Calculated properties

Fd-3m Ge_(1−x)Zn_x with x = 0.781% (3.4×10²⁰ substitutional Zn atoms per cm³), periodic array of neutral dopants, at the undoped r2SCAN lattice, conduction band edge taken at L by DFT (r2SCAN) (remark: the same calculation in HSE06 missed its lab check) => change from spin-orbit coupling in the optical effective mass (undoped host with as many holes in rigid bands) 14 %
amorphous indium-gallium oxide (1:5 In:Ga), Ga atom (neighbours O at 1.84, 1.90 and 1.90 Å; H at 1.53 Å; nearest metal Ga at 3.00 Å; 1.53 Å from the defect) at interstitial H (charge -1; as H on metal; nearest metals Ga at 1.5 Å, Ga at 2.7 Å, Ga at 2.9 Å, In at 3.2 Å and Ga at 3.3 Å) by HSE06 ΔSCF on r²SCAN geometries (remark: not checked against measurements; a learned potential made the glass; usually not the lowest form at this charge; includes a lasting rearrangement of the glass; without the cell's charged background, about 0.2 eV higher per unit of positive charge) => core-level Ga 2p binding-energy shift (relative to its element's mean in the defect-free film) 0.10 eV
N$_{2}$H$_{4}$* decomposition to 2 NH$_{2}$* on the (111) surface of rhodium already carrying 1.9 cyclopentadienyl (Cp) groups per square nanometer, 1.57 nm² cell by optB88-vdW//rev-vdW-DF2 (remark: the same calculation in rev-vdW-DF2 missed its lab check on clean surfaces' barriers; any barrier to entering the layer is left out) => energy of the transition state relative to the gas-phase reactant -0.83 eV
MgAl$_{2}$O$_{4}$ (space group Fd$\bar{3}$m, #227), cleavage along the (111) plane, spinel structure, cut between atomic planes 0.58 Å apart, with Mg outermost on one side and Al on the other by DFT (r2SCAN) => traction (at a rigid opening of 1.4 Å) 31.8 GPa, traction (at a rigid opening of 1.9 Å) 7.41 GPa, traction (at a rigid opening of 2.6 Å) 3.22 GPa, traction (at a rigid opening of 3.6 Å) 0.54 GPa
bare (111) surface of cubic bixbyite In$_{2}$O$_{3}$, F atom (bonded to 3 In of the surface) of reacted F2 (split into 2 × F (on In)), coverage 0.56 per nm² by r²SCAN ΔSCF on r²SCAN+rVV10 geometries (remark: its lab check passed, but had no case like this; other products may be lower) => core-level F 1s binding energy (from the vacuum level of the adsorbate-free surface, calibrated to one measured line) 690.53 eV
gaseous Ti(NMe2)3(O2CH), name: tris(dimethylamido)(formato)titanium by G0W0@ωB97X-D3(BJ)//ωB97X-D3(BJ) (remark: not checked against measurements) => binding energy of occupied level 13 (counted from the highest, with levels of like energy grouped) 15.4 eV, binding energy of occupied level 14 (counted from the highest, with levels of like energy grouped) 15.5 eV, binding energy of occupied level 15 (counted from the highest, with levels of like energy grouped) 15.8 eV, binding energy of occupied level 16 (counted from the highest, with levels of like energy grouped) 15.9 eV, binding energy of occupied level 17 (counted from the highest, with levels of like energy grouped) 16.6 eV, binding energy of occupied level 18 (counted from the highest, with levels of like energy grouped) 19.7 eV
zircon (ZrSiO$_{4}$), aluminum–fluorine complex (Al$_{\mathrm{Si}}$–F$_{\mathrm{O}}$), charge 0, atom: F with 1 Al at 1.76 Å and 2 Zr at 2.21 to 2.44 Å, part of the defect by PBEsol ΔSCF on r²SCAN geometries (remark: such values missed their lab check, which had only other elements) => core-level F 1s binding-energy shift (relative to F on O's site at charge +1) -1.08 eV
Ta diffusing along the Σ11 (113)[1$\bar{1}$0] STGB of fcc Ir by DFT (r2SCAN) (remark: this method missed its lab check) => energy of the substitutional Ta above the most stable state of Ta there 0.00 eV, energy of the pair of substitutional Ta and a vacancy on Ir sites above the most stable state of Ta there 1.30 eV
zinc-blende SiC, ruthenium replacing silicon, net spin 1 μB at charge +1 and 0 μB at charge 0 by DFT (r2SCAN) (remark: such values missed their lab check) => relaxation energy (charge +1, from the geometry of charge 0) 0.21 eV, Huang Rhys factor (charge +1, from the geometry of charge 0) 2.4, effective phonon energy (charge +1, along the +1/0 configuration coordinate) 72 meV, relaxation energy (charge 0, from the geometry of charge +1) 0.21 eV, Huang Rhys factor (charge 0, from the geometry of charge +1) 2.5, effective phonon energy (charge 0, along the +1/0 configuration coordinate) 74 meV
AlAs (space group F$\bar{4}$3m, #216), non-dissociated screw dislocation, Burgers vector 1/2⟨110⟩, line along ⟨110⟩, core structure: glide set, reconstructed with a double period, dipole array with cores 20 Å apart by HSE06 on r²SCAN geometries (remark: this method missed its lab check) => highest filled level above the bulk valence band (with a bulk gap of 2.09 eV) 0.23 eV, lowest empty level above the bulk valence band (with a bulk gap of 2.09 eV) 1.82 eV
Fe_4/Si(100)-p(2×2), clean, asymmetric dimers, lowest form found, unreacted with the surface by HSE06+D3(BJ)//r²SCAN+rVV10 (remark: the same calculation in r2SCAN+rVV10 missed its lab check; an atom lies within the surface; may include a change of the surface itself; the lowest form lies wholly beneath the top layer; the intact adatom is only metastable; another search's cluster is lower in this method; rests on an intact structure that is metastable against reacting with the surface) => binding energy per atom against isolated adatoms (positive if bound) 0.07 eV
the gas-phase ligand exchange TaH(CH3)2Cl2 + SiH4 → TaH2(CH3)Cl2 + SiH3CH3 by r²SCAN-D4//ωB97X-D3(BJ) (remark: not checked against measurements) => activation enthalpy at 298 K (from separated reactants, singlet path) 86.9 kJ/mol
wurtzite GaN (space group P6$_{3}$mc, #186), magnesium–silicon complex (Mg$_{\mathrm{Ga}}$–Si$_{\mathrm{Ga}}$), charge 0, atom: N with 1 Si at 1.74 Å, 2 Ga at 1.97 to 1.98 Å and 1 Mg at 2.09 Å, 1.7 Å from the defect by r²SCAN ΔSCF (remark: such values missed their lab check) => core-level N 1s binding-energy shift (relative to the perfect crystal) -0.02 eV, initial-state part of the N 1s shift (relative to the perfect crystal) -0.30 eV, final-state (screening) part of the N 1s shift (relative to the perfect crystal) 0.28 eV
NaCl (space group Fm$\bar{3}$m, #225), in tension along [111], other stresses relaxed by DFT (r2SCAN) => transverse strain (along [1-10], at 1% tensile strain) -0.3 %, transverse strain (along [1-10], at 2.5% tensile strain) -0.7 %, transverse strain (along [1-10], at 5% tensile strain) -1.2 %, transverse strain (along [1-10], at 7.5% tensile strain) -1.7 %, transverse strain (along [1-10], at 10% tensile strain) -2.2 %, transverse strain (along [1-10], at 12.5% tensile strain) -2.6 %
α-cristobalite SiO$_{2}$(101) with a single-silanol density of 4.9 nm⁻², band of the bend of OH bonded to Si (mixed with the Si-O stretch of OH bonded to Si; motion of the slab's own bonds; one mode per cell) at the reacting site before the step O-H* + Ir(EtCp)(cod) → O-Ir(cod)* + EtCpH (cod = 1,5-cyclooctadiene), 1.6 nm² cell by rev-vdW-DF2 (remark: not checked against measurements) => infrared intensity (per cell, field normal to the surface) 11 km/mol
Nb$_{3}$Al (space group Pm$\bar{3}$n, #223), unsupported Ø 0.77 nm nanowire with [111] axial orientation, made, 24 atoms per repeat, as Al6Nb18 by PBEsol + non-self-consistent spin-orbit coupling on rescaled r²SCAN geometries (remark: functionals differ widely on its moments) => density of states at the Fermi level 1.32 states/(eV atom)